Computed values

With r2SCAN molecular dynamics, we obtain for the recoil ejection of F from the surface of fluorinated bixbyite In2O3(111), with 3.4 bridging F per nm² (kick along the outward normal to the F atom, which has 3 F-In bonds to the surface and lies 0.32 Å below the highest atom, 1.78 nm² cell at 0 K, one trajectory after a recoil of 6.236 eV) an outward normal displacement of F at t = 6.89 fs of 0.54 Å, an outward normal displacement of F at t = 14.51 fs of 1.07 Å, an outward normal displacement of F at t = 21.87 fs of 1.51 Å, an outward normal displacement of F at t = 32.48 fs of 2.04 Å, an outward normal displacement of F at t = 45.39 fs of 2.57 Å and an outward normal displacement of F at t = 57.8 fs of 3.01 Å.

Calculations on the recoil ejection of F from the surface of initially bare cubic TaN(100), then modified (added F: 2.6 per nm²) (kick along the outward normal to the F atom, which has 1 F-Ta bond to the surface and is outermost, 0.77 nm² cell at 0 K, one trajectory after a recoil of 6.326 eV) with r2SCAN molecular dynamics (remark: the fragment may still share charge with the slab where its flight was stopped) yield an outward normal displacement of F at t = 6.99 fs of 0.54 Å, an outward normal displacement of F at t = 15.15 fs of 1.07 Å, an outward normal displacement of F at t = 23.18 fs of 1.51 Å, an outward normal displacement of F at t = 34.36 fs of 2.04 Å and an outward normal displacement of F at t = 46.91 fs of 2.58 Å.

Calculations on the recoil ejection of F from the surface of fluorinated (-111)-oriented surface of monoclinic-phase HfO2 with fluorine at 18.3 atoms per square nanometre (kick along the outward normal to the F atom, which has 1 F-Hf bond to the surface and is outermost, 1.31 nm² cell at 0 K, one trajectory after a recoil of 7.656 eV) with r2SCAN molecular dynamics yield an outward normal displacement of F at t = 6.35 fs of 0.54 Å, an outward normal displacement of F at t = 13.81 fs of 1.07 Å, an outward normal displacement of F at t = 21.24 fs of 1.51 Å, an outward normal displacement of F at t = 31.92 fs of 2.03 Å, an outward normal displacement of F at t = 44.6 fs of 2.56 Å and an outward normal displacement of F at t = 58.98 fs of 3.08 Å.